crystal	space group	system	functional	remark	isotropic ⁹¹Zr hyperfine coupling a [MHz]
monoclinic ZrO2	P21/c	substitutional C impurity at the O site, charge +2, spin 1, on the O site with 3 Zr at a mean 2.09 Å, about C1 symmetry, nucleus: Zr with 6 O at 2.03 to 2.19 Å and 1 C at 2.40 Å, 2.4 Å from the atom with the most spin	HSE06	this charge is never the stable one; the ground state is unsure; the isotropic part is numerically unsure by about 3 MHz; the isotropic part lacks core polarization	7.74
ordered Hf0.5Zr0.5O2	Pc	substitutional Ga impurity at the Hf site, polar orthorhombic phase, Hf and Zr in alternate (001) planes, charge +1, spin 1, about C1 symmetry, nucleus: Zr with 7 O at 2.02 to 2.35 Å, 2.35 Å from the atom with the most spin	PBEsol on HSE06 geometries	a lower, rearranged state exists; the isotropic part is numerically unsure by about 3 MHz; the isotropic part lacks core polarization	3.55